{"compound": "V5Nb5TiTa", "space_group": "P2/m, #10", "method": "r²SCAN", "mean distance from Ta to its 14 nearest neighbours [Å]": 2.958, "mean distance from Ti to its 14 nearest neighbours [Å]": 2.904}